Task: estimate the DFT (PBEsol) result for H diffusion along the (11-21)[1-100] symmetric tilt grain boundary in hcp Ru (remark: the same calculation in r2SCAN missed its lab check).
Answer: segregation energy from its most stable site in bulk Ru (negative if bound) 0.01 eV